Simulation summary

When the 48 Zn atoms in amorphous gallium zinc oxide with an atomic Ga:Zn ratio of 1:2 (defect-free, quenched sample 6) is calculated with r2SCAN (remark: not checked against measurements; a learned potential made the glass), the standard deviation of per-atom Zn 1s binding-energy shifts in the initial-state approximation is 0.34 eV, the min. Zn 1s ΔE_B (initial state, vs. mean) is -0.56 eV and the maximum ΔE_B(Zn 1s) (initial-state, relative to the atoms' mean) is 0.82 eV.